Relaxed structures from a DFT study of interstitial H near the interface of Al2O3 on Si(001)

They can include metastable forms and reference structures, such as a clean host or a free molecule. Learned potentials proposed many of the starting structures, and made any amorphous part.

A periodic cell (Al54H5O93Si104, charge +1), relaxed in r2SCAN:
256
Lattice="10.8885 0 0 0 10.8885 0 0.0498 0.3116 31.9149" pbc="T T T"
O 1.457 4.246 0.027
O 4.032 7.089 0.109
Si 0.24 5.294 0.523
Si 5.104 5.918 0.534
Si 6.001 10.427 0.491
Si 8.367 2.575 0.551
Si 7.732 8.758 0.633
Si 10.691 0.431 0.682
Si 2.564 3.187 0.69
Si 3.041 8.252 0.713
Si 6.861 1.334 1.839
Si 1.381 6.96 1.805
Si 6.803 6.971 1.838
Si 9.566 4.161 1.87
Si 9.487 9.689 1.881
Si 1.429 1.547 1.951
Si 4.101 4.338 1.982
Si 4.31 9.677 1.998
Si 5.51 2.835 3.148
Si 2.838 0.153 3.227
Si 8.204 5.586 3.156
Si 0.029 8.309 3.169
Si 8.2 0.131 3.344
Si 0.005 2.851 3.317
Si 2.703 5.657 3.308
Si 5.539 8.265 3.369
Si 6.853 4.213 4.537
Si 1.413 9.67 4.543
Si 4.15 1.534 4.594
Si 1.378 4.244 4.638
Si 9.554 6.953 4.557
Si 9.56 1.496 4.675
Si 4.102 6.955 4.668
Si 6.876 9.639 4.703
Si 5.488 5.555 5.941
Si 0.065 0.119 5.955
Si 5.483 0.154 5.983
Si 2.765 2.872 5.96
Si 8.189 2.886 5.971
Si 0.016 5.608 5.967
Si 2.743 8.333 5.973
Si 8.241 8.278 6.007
Si 1.403 1.495 7.321
Si 6.846 1.515 7.345
Si 4.13 4.222 7.317
Si 9.552 4.242 7.333
Si 6.84 6.917 7.327
Si 1.395 6.96 7.333
Si 4.105 9.68 7.336
Si 9.604 9.66 7.335
Si 2.741 0.135 8.696
Si 8.231 0.138 8.679
Si 0.027 2.858 8.676
Si 5.475 2.878 8.689
Si 2.775 5.587 8.672
Si 8.201 5.586 8.706
Si 0.051 8.314 8.705
Si 5.476 8.298 8.676
Si 4.109 1.503 10.016
Si 1.4 4.224 10.019
Si 9.563 6.971 10.047
Si 6.864 9.656 10.025
Si 9.564 1.5 10.074
Si 6.841 4.226 10.06
Si 4.131 6.933 10.061
Si 1.39 9.665 10.084
Si 5.5 0.158 11.337
Si 2.746 2.844 11.371
Si 8.169 2.851 11.427
Si 0.043 5.601 11.365
Si 5.53 5.606 11.438
Si 2.755 8.284 11.416
Si 8.204 8.309 11.431
Si 0.018 0.129 11.458
Si 4.148 4.177 12.69
Si 9.536 4.275 12.705
Si 4.185 9.666 12.67
Si 1.416 1.49 12.781
Si 6.777 1.493 12.796
Si 1.369 6.93 12.78
Si 9.506 9.683 12.842
Si 6.902 6.954 12.854
Si 10.889 2.931 14.028
Si 2.815 5.519 14.008
Si 5.528 8.407 14.109
Si 2.866 10.983 14.052
Si 5.426 2.86 14.168
Si 8.283 5.564 14.229
Si 10.857 8.271 14.166
Si 8.062 11.026 14.221
Si 4.173 6.933 15.27
Si 1.495 9.605 15.346
Si 9.383 1.744 15.42
Si 1.428 4.201 15.373
Si 6.839 4.175 15.527
Si 4.091 1.456 15.573
H 10.085 0.306 15.669
Si 9.592 6.943 15.695
Si 6.744 9.678 15.74
Si 0.575 0.512 16.467
Si 2.166 2.317 16.584
Si 2.71 8.092 16.633
Si 5.71 5.875 16.659
Si 0.504 5.809 16.773
Si 7.972 8.098 17.042
Si 5.567 0.42 17.134
Si 7.913 2.721 17.091
O 1.58 7.002 17.17
O 6.862 6.891 17.291
O 6.949 1.375 17.535
H 10.829 0.346 17.795
H 4.922 5.316 17.773
O 3.604 8.718 17.807
O 2.171 2.327 18.239
O 0.411 5.035 18.207
O 8.522 8.76 18.399
O 8.295 3.352 18.493
O 5.169 0.377 18.764
O 1.461 10.069 19.24
Al 1.016 3.65 19.282
Al 1.618 0.878 19.365
Al 7.012 0.876 19.454
Al 3.763 8.255 19.465
O 8.776 0.611 19.615
O 2.477 4.665 19.61
O 5.462 7.623 19.587
O 0.324 2.061 19.69
O 5.396 4.716 19.83
Al 1.16 6.069 19.769
O 7.926 5.611 19.877
Al 6.263 6.156 20.048
O 2.254 7.494 19.99
Al 8.646 9.625 19.951
O 10.695 7.231 20.09
Al 7.648 3.78 20.188
O 6.582 2.307 20.328
O 6.905 10.148 20.323
Al 0.862 8.808 20.351
Al 4.432 11.083 20.467
O 2.891 1.048 20.565
Al 3.893 4.436 20.592
O 0.234 4.715 20.576
Al 9.823 1.592 20.656
Al 9.142 6.619 20.726
O 4.288 9.383 20.724
O 10.178 9.646 20.81
Al 6.04 8.688 21.003
O 8.1 8.105 21.101
O 9.079 3.127 21.185
O 4.139 3.044 21.644
O 6.105 6.651 21.787
O 5.251 0.731 21.942
O 3.41 5.519 22.007
O 10.638 0.934 22.053
Al 2.797 1.952 22.094
Al 5.855 2.507 22.09
O 6.937 4.068 22.061
O 1.395 9.235 22.107
Al 10.471 4.428 22.179
O 1.511 3.172 22.346
O 9.097 5.681 22.255
Al 10.646 10.038 22.53
Al 4.66 6.477 22.768
O 6.236 9.145 22.759
O 7.382 1.676 22.916
Al 8.22 8.449 22.909
Al 6.687 10.937 22.934
Al 8.338 3.125 22.997
Al 2.186 4.671 22.995
O 0.733 5.627 23.069
Al 7.237 5.579 23.121
O 10.013 8.311 23.185
O 3.991 7.972 23.278
O 8.376 10.226 23.251
O 2.168 0.942 23.365
Al 2.441 8.79 23.416
O 10.081 3.163 23.475
Al 0.41 1.782 23.565
O 5.308 2.732 23.976
O 5.498 5.566 23.986
Al 10.915 7.005 23.971
O 7.665 7.152 23.972
O 7.958 4.349 24.325
Al 4.994 9.191 24.293
O 10.749 10.84 24.256
O 3.006 4.113 24.423
O 5.765 10.836 24.525
O 1.475 7.868 24.585
Al 4.763 4.205 24.722
O 3.231 9.802 24.698
Al 9.136 10.498 24.853
Al 2.182 0.46 25.117
Al 5.098 1.43 25.111
O 1.049 2.058 25.337
O 10.255 6.164 25.369
Al 8.876 5.066 25.611
O 3.471 1.594 25.728
Al 7.404 7.683 25.666
O 5.713 8.289 25.655
O 8.553 9.058 25.703
Al 2.32 3.18 25.877
O 8.57 0.627 26.195
Al 1.998 8.434 26.225
O 1.456 10.221 26.44
O 4.489 4.348 26.495
O 1.853 4.933 26.525
O 7.719 6.095 26.455
O 5.895 2.036 26.577
O 9.88 4.227 26.824
O 3.472 7.443 26.768
Al 0.287 5.741 26.927
Al 3.385 5.708 27.077
Al 7.368 1.381 27.193
O 0.801 7.519 27.196
Al 5.186 8.112 27.426
Al 8.234 9.756 27.375
Al 4.728 2.868 27.687
O 7.261 8.288 27.682
Al 0.418 10.865 27.745
O 2.726 2.911 27.758
Al 9.685 2.981 28.008
O 9.947 9.724 27.96
O 7.974 2.655 28.194
Al 7.618 6.587 28.183
O 7.058 10.89 28.221
O 10.623 1.519 28.345
O 5.659 6.548 28.273
O 4.684 9.432 28.379
O 9.444 6.881 28.533
Al 10.643 8.132 28.496
O 0.529 5.221 28.691
O 4.431 1.357 28.774
Al 1.914 4.194 28.931
O 3.317 5.287 28.861
O 1.803 10.937 28.936
Al 2.703 1.542 28.958
O 5.602 3.781 28.963
Al 5.455 10.758 29.121
O 7.964 5.226 29.307
Al 5.005 5.404 29.425
Al 7.283 3.64 29.541
Al 9.818 5.407 29.626
O 9.918 3.515 29.697
O 1.651 2.679 29.924
O 0.569 8.575 29.898
Al 10.85 2.066 30.19
Al 1.407 9.938 30.379
O 5.703 10.921 30.84
O 0.391 0.419 31.035
O 5.533 5.551 31.042
O 7.533 3.157 31.161
O 10.296 6.021 31.172
H 8.202 8.691 31.165
H 3.441 2.878 31.534
O 2.631 9.62 31.503
O 9.783 1.978 31.889

A periodic cell (Al54H5O93Si104, charge +1), relaxed in r2SCAN:
256
Lattice="10.8885 0 0 0 10.8885 0 0.0498 0.3116 31.9149" pbc="T T T"
O 1.462 4.252 0.008
O 4.04 7.09 0.101
Si 0.244 5.297 0.515
Si 5.111 5.918 0.53
Si 6.005 10.432 0.485
Si 8.369 2.576 0.55
Si 7.737 8.765 0.63
Si 10.696 0.432 0.685
Si 2.568 3.195 0.684
Si 3.047 8.252 0.706
Si 6.865 1.336 1.839
Si 1.386 6.963 1.8
Si 6.809 6.975 1.833
Si 1.435 1.554 1.947
Si 9.572 4.166 1.865
Si 9.491 9.693 1.883
Si 4.106 4.343 1.98
Si 4.313 9.681 1.991
Si 5.517 2.842 3.148
Si 2.846 0.161 3.225
Si 8.212 5.593 3.153
Si 0.038 8.315 3.168
Si 8.207 0.138 3.346
Si 0.013 2.859 3.315
Si 2.711 5.664 3.308
Si 5.546 8.272 3.365
Si 6.862 4.221 4.536
Si 1.422 9.679 4.543
Si 4.159 1.542 4.594
Si 1.386 4.252 4.638
Si 9.562 6.959 4.557
Si 9.57 1.505 4.677
Si 4.11 6.965 4.669
Si 6.882 9.645 4.704
Si 5.499 5.566 5.942
Si 0.078 0.131 5.958
Si 5.493 0.164 5.985
Si 2.776 2.881 5.961
Si 8.198 2.896 5.974
Si 0.025 5.618 5.968
Si 2.753 8.345 5.976
Si 8.251 8.287 6.008
Si 1.419 1.506 7.327
Si 6.855 1.526 7.348
Si 4.14 4.232 7.319
Si 9.564 4.251 7.337
Si 6.853 6.926 7.331
Si 1.403 6.972 7.334
Si 4.116 9.693 7.341
Si 9.614 9.672 7.335
Si 2.762 0.153 8.709
Si 8.243 0.151 8.682
Si 0.041 2.869 8.68
Si 5.484 2.89 8.694
Si 2.785 5.599 8.673
Si 8.214 5.595 8.712
Si 0.062 8.331 8.708
Si 5.489 8.312 8.678
Si 4.129 1.522 10.041
Si 1.412 4.238 10.024
Si 6.873 9.672 10.029
Si 9.579 1.512 10.078
Si 6.854 4.233 10.065
Si 4.143 6.947 10.059
Si 9.575 6.987 10.051
Si 1.403 9.683 10.089
Si 5.534 0.182 11.362
Si 2.753 2.865 11.39
Si 8.186 2.86 11.434
Si 0.057 5.618 11.367
Si 5.54 5.618 11.436
Si 2.772 8.302 11.415
Si 8.213 8.325 11.433
Si 0.035 0.146 11.468
Si 4.167 4.198 12.706
Si 9.548 4.294 12.702
Si 4.194 9.693 12.672
Si 1.408 1.528 12.803
Si 6.841 1.487 12.835
Si 1.393 6.943 12.778
Si 9.519 9.691 12.842
Si 6.905 6.969 12.852
Si 2.832 5.547 14.029
Si 10.846 2.944 14.057
Si 10.872 8.279 14.148
Si 5.538 8.431 14.108
Si 2.869 11.006 14.054
Si 5.462 2.868 14.162
Si 8.278 5.571 14.219
Si 8.157 0.151 14.282
Si 4.185 6.981 15.3
Si 1.44 9.673 15.339
Si 1.442 4.203 15.36
Si 9.504 1.66 15.534
Si 6.85 4.181 15.536
Si 4.117 1.482 15.56
Si 9.597 6.949 15.668
Si 6.776 9.682 15.729
Si 0.501 0.631 16.387
Si 2.183 2.314 16.561
Si 2.648 8.127 16.599
Si 0.495 5.802 16.745
Si 5.726 5.885 16.653
Si 7.993 8.097 17.03
Si 5.59 0.431 17.1
Si 7.96 2.717 17.064
O 1.559 7.009 17.159
O 6.889 6.885 17.297
O 6.959 1.376 17.537
H 0.207 0.396 17.838
H 4.932 5.344 17.774
O 3.349 8.823 17.907
O 2.181 2.381 18.241
O 0.395 5.053 18.205
O 8.547 8.736 18.404
O 8.297 3.332 18.498
H 2.053 9.606 18.574
O 5.161 0.36 18.738
Al 1.008 3.645 19.242
O 1.439 10.003 19.244
Al 1.587 0.935 19.254
Al 7.004 0.867 19.422
O 5.451 7.598 19.515
Al 3.77 8.175 19.48
O 8.766 0.592 19.628
O 2.463 4.677 19.596
O 0.302 2.059 19.678
O 5.379 4.682 19.825
Al 1.135 6.031 19.754
O 7.902 5.595 19.869
Al 8.637 9.618 19.94
Al 6.238 6.128 20.003
O 2.221 7.477 20.012
O 10.673 7.185 20.131
Al 7.627 3.758 20.163
O 6.57 2.282 20.323
O 6.886 10.126 20.305
Al 4.435 11.047 20.431
O 2.842 0.961 20.504
Al 0.811 8.691 20.459
Al 9.801 1.596 20.649
Al 3.871 4.404 20.574
O 0.229 4.674 20.569
Al 9.098 6.599 20.727
O 4.279 9.341 20.703
O 10.192 9.635 20.789
Al 6.044 8.647 20.992
O 8.09 8.099 21.098
O 9.056 3.123 21.184
O 4.101 2.987 21.592
O 6.057 6.679 21.732
O 5.219 0.703 21.922
O 10.623 0.924 22.036
Al 2.769 1.885 22.048
O 3.398 5.481 21.995
Al 5.829 2.486 22.067
O 6.909 4.058 22.053
O 1.375 9.217 22.122
Al 10.437 4.411 22.163
O 1.5 3.119 22.347
O 9.067 5.663 22.251
Al 10.607 10.041 22.538
Al 4.636 6.465 22.744
O 6.232 9.128 22.751
O 7.357 1.659 22.9
Al 8.204 8.436 22.911
Al 6.67 10.919 22.91
Al 8.313 3.107 22.99
Al 2.165 4.633 22.978
O 0.714 5.602 23.052
Al 7.224 5.555 23.122
O 10 8.288 23.168
O 8.379 10.219 23.22
O 2.158 0.89 23.341
O 3.974 7.96 23.265
Al 2.429 8.779 23.431
Al 0.408 1.781 23.545
O 10.06 3.148 23.463
O 5.283 2.722 23.949
O 5.485 5.553 23.954
Al 10.904 6.983 23.965
O 7.643 7.133 23.961
O 10.727 10.834 24.246
O 7.939 4.327 24.322
Al 4.984 9.177 24.287
O 2.992 4.104 24.41
O 5.753 10.825 24.506
O 1.459 7.851 24.583
Al 4.748 4.196 24.704
O 3.224 9.782 24.706
Al 9.112 10.504 24.841
Al 2.172 0.451 25.108
Al 5.088 1.423 25.094
O 1.048 2.051 25.307
O 10.238 6.146 25.359
Al 8.863 5.044 25.608
O 5.696 8.271 25.645
O 3.461 1.584 25.712
Al 7.387 7.668 25.663
O 8.523 9.058 25.675
Al 2.31 3.174 25.868
O 8.552 0.631 26.177
Al 1.984 8.425 26.224
O 7.705 6.078 26.445
O 1.44 10.214 26.429
O 4.477 4.342 26.477
O 1.84 4.928 26.504
O 5.885 2.036 26.557
O 9.87 4.208 26.816
O 3.458 7.433 26.765
Al 0.275 5.728 26.921
Al 3.368 5.696 27.069
Al 7.354 1.378 27.185
O 0.785 7.508 27.186
Al 5.17 8.1 27.42
Al 8.217 9.747 27.359
O 2.715 2.906 27.747
Al 4.718 2.863 27.677
O 7.254 8.272 27.66
Al 0.407 10.851 27.745
O 9.929 9.711 27.935
Al 9.674 2.968 28.009
O 7.961 2.645 28.192
Al 7.608 6.573 28.175
O 7.044 10.88 28.201
O 10.611 1.505 28.342
O 5.65 6.539 28.267
O 4.678 9.423 28.371
O 9.434 6.866 28.518
Al 10.627 8.123 28.484
O 0.523 5.21 28.68
O 4.424 1.349 28.757
Al 2.695 1.534 28.948
Al 1.905 4.185 28.941
O 3.308 5.277 28.852
O 1.798 10.929 28.926
O 5.592 3.775 28.952
Al 5.447 10.75 29.117
O 7.957 5.214 29.299
Al 4.995 5.398 29.422
Al 7.27 3.632 29.541
Al 9.812 5.398 29.622
O 9.915 3.508 29.691
O 1.645 2.667 29.917
O 0.554 8.583 29.878
Al 10.842 2.058 30.195
Al 1.402 9.934 30.375
O 5.706 10.924 30.83
O 0.392 0.414 31.034
O 5.531 5.546 31.035
O 7.535 3.153 31.158
O 10.3 6.021 31.159
H 8.21 8.701 31.16
H 3.445 2.889 31.523
O 2.636 9.607 31.483
O 9.786 1.977 31.883

A periodic cell (Al54H5O93Si104, net moment 1 μB), relaxed in r2SCAN:
256
Lattice="10.8885 0 0 0 10.8885 0 0.0498 0.3116 31.9149" pbc="T T T"
O 1.448 4.237 0.043
O 4.035 7.094 0.112
Si 8.37 2.578 0.55
Si 0.236 5.29 0.53
Si 5.106 5.919 0.532
Si 6.003 10.427 0.494
Si 7.735 8.76 0.642
Si 10.698 0.439 0.679
Si 2.563 3.184 0.699
Si 3.04 8.254 0.717
Si 6.868 1.335 1.842
Si 1.382 6.959 1.809
Si 6.805 6.97 1.844
Si 9.566 4.162 1.882
Si 9.496 9.695 1.882
Si 1.432 1.546 1.963
Si 4.107 4.338 1.983
Si 4.311 9.677 2.005
Si 2.843 0.155 3.242
Si 5.519 2.838 3.155
Si 8.207 5.589 3.17
Si 0.036 8.312 3.176
Si 8.21 0.135 3.35
Si 0.011 2.853 3.331
Si 2.712 5.658 3.313
Si 5.544 8.267 3.378
Si 4.162 1.538 4.606
Si 1.391 4.247 4.65
Si 6.86 4.213 4.552
Si 9.563 6.956 4.569
Si 1.419 9.67 4.559
Si 9.569 1.494 4.691
Si 4.109 6.955 4.681
Si 6.886 9.641 4.713
Si 0.073 0.117 5.978
Si 5.497 0.158 5.997
Si 2.782 2.879 5.978
Si 8.199 2.887 5.988
Si 0.029 5.613 5.981
Si 5.495 5.556 5.959
Si 2.753 8.335 5.99
Si 8.252 8.282 6.024
Si 1.422 1.498 7.332
Si 4.145 4.226 7.349
Si 9.569 4.242 7.347
Si 6.853 6.917 7.343
Si 6.859 1.516 7.367
Si 1.405 6.964 7.354
Si 4.12 9.683 7.351
Si 9.611 9.659 7.366
Si 2.764 0.145 8.713
Si 8.238 0.142 8.713
Si 0.047 2.857 8.69
Si 5.498 2.88 8.723
Si 2.786 5.596 8.702
Si 8.217 5.585 8.72
Si 0.065 8.312 8.739
Si 5.492 8.302 8.692
Si 1.413 4.221 10.041
Si 4.13 1.504 10.051
Si 9.589 1.505 10.099
Si 6.879 4.225 10.093
Si 4.148 6.949 10.086
Si 9.573 6.957 10.078
Si 1.408 9.684 10.102
Si 6.863 9.657 10.058
Si 5.511 0.16 11.392
Si 2.76 2.848 11.399
Si 0.044 5.572 11.399
Si 5.551 5.609 11.45
Si 2.777 8.32 11.438
Si 0.043 0.141 11.492
Si 8.22 2.855 11.473
Si 8.219 8.312 11.451
Si 4.181 4.175 12.704
Si 1.421 1.523 12.827
Si 6.849 1.469 12.827
Si 9.592 4.241 12.808
Si 1.385 6.937 12.751
Si 4.166 9.707 12.751
Si 6.914 6.957 12.87
Si 9.529 9.676 12.861
Si 2.838 5.559 13.973
Si 2.824 0.154 14.144
Si 5.537 8.412 14.128
Si 5.488 2.849 14.157
Si 0.037 2.881 14.18
Si 10.886 8.252 14.152
Si 8.153 0.143 14.283
Si 8.282 5.561 14.255
Si 4.155 6.961 15.277
Si 1.526 4.254 15.383
Si 1.422 9.648 15.377
Si 4.142 1.512 15.596
Si 9.525 1.584 15.59
Si 6.842 4.171 15.553
Si 9.596 6.95 15.697
Si 6.775 9.67 15.733
Si 2.679 8.137 16.624
Si 5.677 5.865 16.653
Si 10.869 10.913 16.66
Si 2.93 3.05 16.812
Si 0.524 5.834 16.751
Si 5.611 0.419 17.101
Si 7.973 2.705 17.058
Si 7.952 8.076 17.054
O 1.57 7.04 17.198
O 6.843 6.87 17.285
H 0.861 0.915 17.443
O 6.977 1.369 17.53
H 10.065 10.066 17.553
H 4.887 5.345 17.783
O 3.596 8.743 17.797
O 2.179 2.451 18.165
O 0.406 5.057 18.189
O 8.305 3.339 18.484
O 8.436 8.69 18.462
O 5.198 0.361 18.738
Al 1.617 0.873 19.184
Al 1.021 3.651 19.225
O 1.434 10.053 19.225
Al 7.015 0.882 19.426
Al 3.744 8.261 19.448
O 8.775 0.597 19.602
O 0.339 2.053 19.625
O 2.477 4.689 19.589
O 5.444 7.626 19.586
Al 1.15 6.07 19.737
O 5.394 4.709 19.822
O 7.918 5.61 19.858
Al 6.255 6.155 20.02
O 2.245 7.494 19.991
Al 8.625 9.623 19.963
Al 7.647 3.772 20.149
O 10.684 7.225 20.08
O 6.575 2.304 20.312
Al 0.85 8.804 20.334
Al 4.423 0.198 20.414
O 2.879 1.057 20.448
O 6.899 10.173 20.366
Al 9.845 1.593 20.604
Al 3.885 4.438 20.571
O 0.246 4.698 20.554
Al 9.123 6.629 20.699
O 4.274 9.391 20.707
O 10.161 9.629 20.81
Al 6.021 8.695 20.99
O 8.08 8.103 21.107
O 9.08 3.121 21.159
O 4.115 3.035 21.613
O 6.1 6.63 21.773
O 5.208 0.735 21.919
O 10.63 0.936 22.023
Al 2.78 1.909 22.013
O 6.932 4.059 22.045
O 3.403 5.504 21.999
Al 5.837 2.504 22.058
Al 10.445 4.425 22.139
O 1.385 9.226 22.096
O 9.086 5.686 22.23
O 1.505 3.134 22.343
Al 10.647 10.041 22.509
Al 4.653 6.468 22.748
O 6.209 9.134 22.752
O 7.36 1.667 22.894
Al 8.218 8.443 22.9
Al 6.664 10.928 22.892
Al 8.325 3.113 22.967
Al 2.174 4.646 22.969
O 0.721 5.606 23.049
Al 7.229 5.575 23.093
O 10.006 8.308 23.183
O 8.352 10.219 23.244
O 2.172 0.912 23.315
O 3.981 7.96 23.264
O 10.067 3.164 23.448
Al 2.431 8.773 23.395
Al 0.419 1.801 23.509
Al 10.909 6.99 23.945
O 5.296 2.738 23.956
O 5.492 5.57 23.977
O 7.66 7.145 23.96
O 10.745 10.835 24.233
O 7.951 4.344 24.306
Al 4.986 9.182 24.273
O 2.993 4.127 24.418
O 5.744 10.833 24.497
O 1.47 7.846 24.567
Al 4.755 4.208 24.701
O 3.209 9.775 24.698
Al 9.131 10.493 24.831
Al 2.161 0.451 25.073
Al 5.086 1.429 25.08
O 1.046 2.058 25.291
O 10.255 6.155 25.353
Al 8.872 5.06 25.588
Al 7.401 7.68 25.648
O 5.711 8.292 25.645
O 3.456 1.581 25.691
O 8.554 9.053 25.693
Al 2.32 3.162 25.847
O 8.563 0.617 26.184
Al 1.999 8.44 26.193
O 7.724 6.096 26.444
O 1.444 10.225 26.423
O 4.496 4.348 26.479
O 1.852 4.914 26.545
O 5.883 2.025 26.557
O 9.873 4.223 26.809
O 3.471 7.442 26.754
Al 0.283 5.743 26.91
Al 3.393 5.707 27.057
Al 7.359 1.376 27.175
O 0.8 7.521 27.176
Al 5.187 8.114 27.415
Al 8.233 9.757 27.359
O 2.739 2.894 27.729
Al 4.732 2.868 27.673
O 7.257 8.29 27.674
Al 0.417 10.864 27.733
Al 9.677 2.979 27.994
O 9.944 9.726 27.951
O 7.966 2.65 28.18
Al 7.62 6.589 28.17
O 7.056 10.89 28.212
O 10.623 1.521 28.331
O 5.658 6.546 28.262
O 4.686 9.427 28.38
O 9.44 6.889 28.532
Al 10.646 8.134 28.48
O 0.519 5.228 28.678
O 4.437 1.356 28.77
O 3.32 5.282 28.84
Al 2.707 1.543 28.943
Al 1.911 4.195 28.866
O 1.804 10.94 28.926
O 5.605 3.78 28.953
Al 5.459 10.755 29.119
O 7.964 5.226 29.295
Al 5.004 5.403 29.414
Al 7.286 3.638 29.532
Al 9.818 5.41 29.619
O 9.911 3.515 29.683
O 1.652 2.694 29.89
O 0.572 8.581 29.883
Al 10.856 2.076 30.178
Al 1.409 9.942 30.372
O 5.708 10.917 30.839
O 0.401 0.431 31.029
O 5.526 5.557 31.033
O 7.539 3.163 31.156
O 10.296 6.011 31.17
H 8.201 8.695 31.171
H 3.426 2.869 31.534
O 2.626 9.617 31.502
O 9.789 1.986 31.884
